{"compound": "tetragonal PbTiO3", "space_group": "P4mm", "system": "-2.4% biaxial strain in the (110) plane", "method": "HSE06", "remark": "doubtful: it includes the strain energy of another functional's geometry", "total energy per atom referenced to zero strain [meV/atom]": 1.885}
{"compound": "monoclinic ordered Cd0.5Hg0.5S0.25Te0.75", "space_group": "Pm, monoclinic", "system": "+1.2% (100) biaxial strain", "method": "PW91", "total energy per atom referenced to zero strain [meV/atom]": 1.123, "average in-plane stress (tensile positive) [GPa]": 0.429}
{"compound": "monoclinic ordered Hf0.5Zr0.5O2", "space_group": "P2_1/c, monoclinic", "system": "-3% (001) biaxial strain", "method": "CHGNet 0.3.0 (machine-learned potential)", "total energy per atom referenced to zero strain [meV/atom]": 20.15, "average in-plane stress (tensile positive) [GPa]": -8.546}
{"compound": "fergusonite lanthanum orthoniobate", "space_group": "C2/c, monoclinic", "system": "ε_biax = +3% in the (001) plane, all other strains zero", "method": "CHGNet 0.3.0 (machine-learned potential)", "total energy per atom referenced to zero strain [meV/atom]": 14.29, "average in-plane stress (tensile positive) [GPa]": 5.213}
{"compound": "TiS2", "space_group": "P63/mmc", "system": "-1.5% uniaxial strain along [0001]", "method": "LDA", "total energy per atom referenced to zero strain [meV/atom]": 0.513, "uniaxial stress (tension positive) [GPa]": -0.466}
{"compound": "rhombohedral ordered Ta0.2Nb0.8C", "space_group": "R-3m, rhombohedral", "system": "+1.5% (0001) biaxial strain", "method": "PET-OMAD-S (machine-learned potential)", "total energy per atom referenced to zero strain [meV/atom]": 6.062, "average in-plane stress (tensile positive) [GPa]": 5.869}
{"compound": "CdHgSe2", "space_group": "R3m", "system": "-3% biaxial strain in the (0001) plane, other dimensions held", "method": "PET-OMAD-S (machine-learned potential)", "total energy per atom referenced to zero strain [meV/atom]": 19.58, "average in-plane stress (tensile positive) [GPa]": -3.913}
{"compound": "BaCa2PAs", "space_group": "P4mm", "system": "-0.8% biaxial strain in the (100) plane", "method": "SevenNet-l3i5 (machine-learned potential)", "total energy per atom referenced to zero strain [meV/atom]": 0.763, "average in-plane stress (tensile positive) [GPa]": -0.409}